First-principles data

formula	system	method	remark	Ti 2p CLS vs. the same atom with the defect absent [eV]
metal-insulator-metal stack (amorphous HfO<sub>2</sub>, TiN(001) electrodes)	Ti atom (bonded to 5 N at 2.03 to 2.14 Å; 2.1 Å from the defect's centre; in the electrode's outer plane) at an O vacancy (2.0 Å into the amorphous HfO2 from the electrode's outer plane) in a stack	r²SCAN ΔSCF	atoms' shifts narrowly missed their lab check; one small model of the interface; the stack has a lower, rebuilt form	-0.49